Calculated properties

crystal  case  functional  remark  excess stress per surface in the direction of the 6.46 Å cell edge (positive values tensile) [N/m]  surface excess stress per side of the slab, at right angles to the 6.46 Å cell axis (negative if compressive) [N/m]  magnitude of the excess stress σxy per face (x along the 6.46 Å cell edge) [N/m]
free-standing wurtzite (P6_3mc) ZnO(0001) slab with 6 cation layers  2×2 in-plane supercell, A = 36 Å², 4 NH₂⁻ added to the positive termination and an equal number of H⁺ to the negative one  r²SCAN+rVV10  not checked against measurements; includes the effect of the field from its faces' net charge  0.91  1.02  0.01